DFT results

| Crystal | Space group | System | Method | Electron effective mass [m₀] |
|---|---|---|---|---|
| tetragonal PbZrO₂Se | P4/mmm, no. 123 | at 3 gigapascals | DFT (r2SCAN) | 0.15 |